Simulation summary

compound	space group	case	functional	distance from the Sn atom to its nearest neighbour, Se (charge +4) [Å]	displacement of the Sn atom from the lattice site (charge +4) [Å]	distance from the Sn atom to its nearest neighbour, Pb (charge -2) [Å]	displacement of the Sn atom from the lattice site (charge -2) [Å]
rock-salt PbSe	No. 225	substitutional tin on the selenium site (SnSe)	DD-RSH-CAM	2.70	2.14	3.01	0.00